First-principles data

formula	space group	case	theory	result
GaN	-	boron dopant on a gallium site next to interstitial fluorine, charge 0, C1 but nearly Cs symmetry, local vibrational mode: the highest of 7, shared by the defect's B and F	DFT (r2SCAN)	proportion of the vibrational mode's kinetic energy localised on the boron of the defect 0.67; proportion of the vibrational mode's kinetic energy localised on the fluorine of the defect 0.29; inclination to the c axis of the motion of the boron atom in the defect 72 degrees
AsGa	-	arsenic-on-gallium antisite defect next to interstitial hydrogen, charge -1, C3v symmetry, local vibrational mode: the highest of 2, mainly a stretch of As-H	DFT (r2SCAN)	proportion of the vibrational mode's kinetic energy localised on the hydrogen of the defect 0.99; tilt of the defect H atom's oscillation direction away from ⟨111⟩ 0 degrees
4H-SiC	P63mc	C on Si's site next to O on C's site, 4H polytype, charge +1, Cs symmetry, local vibrational mode: the 2nd highest of 3, mostly of atoms other than the defect's C and O, in a phonon gap	DFT (r2SCAN)	squared amplitude of the mode's normalized mass-weighted eigenvector on one C atom 1.58 Å from the defect's C 0.21; fraction of the mode's kinetic energy on a nearby C atom (larger contribution of 2 such atoms) 0.16; squared amplitude of the mode's normalized mass-weighted eigenvector on one C atom 1.57 Å from the defect's C 0.13; mode kinetic energy fraction on the smaller contributor of 2 nearby C atoms 0.11
HfO2	Pca21	strontium dopant on a hafnium site next to interstitial hydrogen, charge -3, C1 symmetry, local vibrational mode: the 2nd highest of 3	DFT (r2SCAN)	proportion of the vibrational mode's kinetic energy localised on the hydrogen of the defect 0.96
2H-MoS2	P63/mmc	F on S's site next to interstitial H, 2H polytype, at the measured lattice, charge -1, Cs symmetry, local vibrational mode: the 2nd highest of 4	DFT (r2SCAN)	proportion of the vibrational mode's kinetic energy localised on the hydrogen of the defect 0.98; inclination to the c axis of the motion of the hydrogen atom in the defect 87 degrees